Simulation summary

According to r²SCAN, Au2In4Sb (I4mm, No. 107) has a ρ_calc of 9.884 g cm⁻³, an average nearest-neighbour interatomic distance of 3.026 Å, a cell length a of 3.293 Å, a lattice parameter c of 30.21 Å and an average nearest-neighbor distance at the 13-coordinate Sb site of 3.331 Å.